Computed values

[r²SCAN+rVV10] Sn₁₆Zn₁₅PdSb₁₆P₁₆ [#1]: formation energy per atom = -0.14 eV/atom